gaseous SnH(SiH3), name: hydrido(silyl)tin by ωB97M-V//ωB97X-D3(BJ) -> Sn 5p AO contribution to the excess-electron MO (optimized anion) 93 %, H 1s AO contribution to the excess-electron MO (optimized anion) 4 %, RMS radius of the excess-electron orbital in the relaxed anion 2.1 Å
gaseous Sn(vinyl)2, name: divinyltin by ωB97M-V//ωB97X-D3(BJ) -> Sn 5p AO contribution to the excess-electron MO (optimized anion) 81 %, C 2p AO contribution to the excess-electron MO (optimized anion) 18 %, RMS radius of the excess-electron orbital in the relaxed anion 2.3 Å